Calculations on HfVGa [P4/nmm, #129] with r²SCAN yield a calculated E_gap with SO coupling of 0.00 eV. With HSE06, we obtain for InTe3 [Cmcm, #63] a calculated E_gap with SO coupling of 0.00 eV.